Calculated properties

MgZn2O3 (P-3m1); RPA@r2SCAN; energy relative to the Imm2 phase 6.61 meV atom⁻¹
Al2SSe2 (C2/m); vdW-DF-cx (remark: doubtful: it includes the strain energy of another functional's geometry); energy relative to the Imm2 phase 7.78 meV atom⁻¹